Experimentally, PdF2 (phase not stated) has a cohesive energy of 3.46 eV per atom (heats of formation) and a density of 5.8 g/cm³ (293 K). r2SCAN+rVV10 gives palladium fluoride (PdF2) (P21/c, No. 14) an energy above hull of 77 meV/atom, a cohesive energy of 3.42 eV/atom and a density of 5.74 g/cm³.
r2SCAN+rVV10 predicts that mercury gold selenide (HgAuSe) (C2/m, No. 12) has an energy above hull of 63 meV/atom, a cohesive energy of 2.53 eV/atom, a density of 10.6 g/cm³ and a formation energy with spin-orbit coupling of -0.095 eV/atom.